Al2GaScN4 (#65)
functional: RS-DDH
theoretical largest gap near E_F: 3.397 eV
theoretical highest occupied to lowest unoccupied eigenvalue gap: 3.397 eV